Simulation summary

MgAm2B2O6 [C2/m] by DFT-r2SCAN → mean Mg Bader volume 4.6 Å3, mean Am Bader volume 19.4 Å3, mean B Bader volume 1.6 Å3, mean O Bader volume 13.2 Å3